Computed values

transition-state theory on r²SCAN+rVV10 gives tricarbonyl(1,3-cyclohexadiene)ruthenium adsorbed on a full inhibitor layer of butylphosphonic acid (bound by BuPO3H2 + OH* → PC4H10O3* + H2O; 3.4 per nm²), less one molecule per cell, on a-SiO₂ (4.1 OH/nm²) (1.45 nm² surface unit cell, gas-phase pressure of 10 Pa) (remark: not checked against measurements; one patch of a glass that a learned potential made; the slab has a lower form; with estimated vibrations) a log10(θ) at adsorption-desorption equilibrium for the intact molecule, 250 °C, reactions ignored of -6.9.